| Crystal | System | Method | Remark | Result |
|---|---|---|---|---|
| Pca21-phase ZrO2 doped with 6.25% Y and 6.25% Sc (cation-site basis) and containing 3.12% compensating O vacancies (O-site basis) | σ = 0, Zr28Y2Sc2O62 SQS (one configuration), homogeneous P reversal through Pbcm, O anions traversing the metal planes | r2SCAN+rVV10 | a more distorted form of the stress-free polar phase is lower | average displacement of the anions with respect to the cations 0.777 Å; effective charge of an anion over its travel -2.00 e |
| Al on Ti's site in a stack of monoclinic HfO2(010) between TiN(001) electrodes | in the electrode's outer plane at interface 1, at a site bonded to 5 N + 1 O, 9.4×10¹³ per cm² | LAK | one site in one model | Bader charge of the Al atom 2.55 e |